Simulation summary

Calculations on PdF4 in Fdd2 with r²SCAN yield an average LTC at 300 K excluding isotope scattering, from r2SCAN Boltzmann transport calculations of 3.96 W/mK and a fractional four-phonon contribution to the inverse lifetime of heat-carrying phonons at 300 K from Boltzmann transport theory at the r2SCAN level of 15 %. Calculations on Ta2ThO7 in C2/m with r²SCAN yield an average LTC at 300 K excluding isotope scattering, from r2SCAN Boltzmann transport calculations of 2.92 W/mK and a fractional four-phonon contribution to the inverse lifetime of heat-carrying phonons at 300 K from Boltzmann transport theory at the r2SCAN level of 14 %. With r²SCAN, we obtain for Ba2Cu2ThS5 in C2/m an average LTC at 300 K excluding isotope scattering, from r2SCAN Boltzmann transport calculations of 1.89 W/mK and a fractional four-phonon contribution to the inverse lifetime of heat-carrying phonons at 300 K from Boltzmann transport theory at the r2SCAN level of 12 %. Calculations on RbNaBe2P2 in P-3m1 (temperature: 300) with r²SCAN yield an average LTC at 300 K excluding isotope scattering, from r2SCAN Boltzmann transport calculations of 8.99 W/mK, a fractional four-phonon contribution to the inverse lifetime of heat-carrying phonons at 300 K from Boltzmann transport theory at the r2SCAN level of 14 % and a MFP below which phonons contribute 50% of κ_lat at 300 K (r²SCAN, BTE) of 13.9 nm. With r²SCAN, we obtain for half-Heusler PtYSb an average LTC at 300 K excluding isotope scattering, from r2SCAN Boltzmann transport calculations of 4.19 W/mK and a fractional four-phonon contribution to the inverse lifetime of heat-carrying phonons at 300 K from Boltzmann transport theory at the r2SCAN level of 7 %. Calculations on Pd2BiLiO4 in P4/nmm with r²SCAN yield an average LTC at 300 K excluding isotope scattering, from r2SCAN Boltzmann transport calculations of 13.70 W/mK and a fractional four-phonon contribution to the inverse lifetime of heat-carrying phonons at 300 K from Boltzmann transport theory at the r2SCAN level of 4 %. Calculations on ReLa2O5 in I4/m with r²SCAN yield an average LTC at 300 K excluding isotope scattering, from r2SCAN Boltzmann transport calculations of 6.12 W/mK and a fractional four-phonon contribution to the inverse lifetime of heat-carrying phonons at 300 K from Boltzmann transport theory at the r2SCAN level of 4 %. With r²SCAN, we obtain for UO2Cl2 in Pnma an average LTC at 300 K excluding isotope scattering, from r2SCAN Boltzmann transport calculations of 1.49 W/mK and a fractional four-phonon contribution to the inverse lifetime of heat-carrying phonons at 300 K from Boltzmann transport theory at the r2SCAN level of 24 %.